[DFT-r2SCAN] Cs18Cu5O6Te6 [P1]: formation energy per atom = -1.16 eV per atom
[DFT-r2SCAN] tetragonal Si(O2)2 [I4_1/amd, no. 141]: magnetization M = 0.00 μ_B/atom
[r2SCAN+U] tetragonal iron(II) chromate [I4_1md, no. 109]: maximum atomic magnetic moment μ_max = 3.63 Bohr magnetons, magnetization = 1.21 T, absolute DOS spin polarization at EF = 100 %, energy of the lowest non-ferromagnetic order relative to the ferromagnetic state = 36 meV per magnetic atom
[r2SCAN+rVV10] hexagonal Hf2Zr3Pt3B [P6_3/mcm, no. 193]: density = 12.76 g/cm³, energy above the lowest-energy combination of other phases = 59 meV atom⁻¹, cohesive energy per atom = 7.16 eV per atom, D(EF) = 0.77 per eV per atom